DFT results

Task: estimate the HSE06+D3(BJ) result for a sheet of 2H-VSe2 in P63/mmc (3 layers) (remark: doubtful).
Answer: calculated electronic band gap 0.48 eV